Ag3Pt13 [Amm2], neutral Ag vacancy (next to 2 Ag and 10 Pt), Pt-rich environment, 32 atoms per supercell by r2SCAN -> ΔE_f 0.80 eV